Q: What does ωB97M-V/C-PCM//B3LYP-D4 give for the reaction of Si(OH)₂F-OH with the HF₂⁻ ion in water that breaks the Si-O bond (3 further explicit waters, etchant at 1 mol/L, associative path) (remark: this method missed its lab check; the change with temperature is unreliable)?
A: The log10 of the Eyring rate per bond in s⁻¹ (80 °C, 1 mol/L of etchant) is 6.5.

Task: estimate the r²SCAN+rVV10 result for antipolar orthorhombic (Pbca) ZrO2 with Ge on 6.25% of the cation sites (clamped to the polar phase's (001) plane at -1% biaxial strain, in its own lowest orientation, one quasi-random Zr30Ge2O64 cell).
Answer: mean Bader charge of Ge 2.50 e, mean Bader charge of Zr 2.69 e and mean Bader charge of O -1.34 e

Q: What does LAK on r²SCAN geometries give for an O atom (bonded to 3 In and 1 Ga at 1.88 to 2.24 Å) in a-In–Ga–Zn–O with cation ratio In:Ga:Zn = 10:1:1 (defect-free, quenched sample 1) (remark: such values missed their lab check; a learned potential made the glass; the sign means little, as η is near 1)?
A: The quadrupole coupling C_Q of ¹⁷O is -2.16 MHz.

Q: What does r²SCAN+rVV10 give for the ligand transfer F* + Ga(NMe2)3 → NMe2* + GaF(NMe2)2, which hands NMe2 to a top Hf atom (originally bonded to 5 F and 1 O) on amorphous HfO2 with 6.7 F per nm² (1.19 nm² cell) (remark: one patch of a glass that a learned potential made; the surface is metastable, as it has a lower form)?
A: The Bader charge of the reacting Hf atom at the transition state is 2.76 e, the Bader charge of the reacting F atom at the transition state is -0.76 e, the Bader charge of the reacting Ga atom at the transition state is 1.77 e and the Bader charge of the reacting N atom at the transition state is -1.24 e.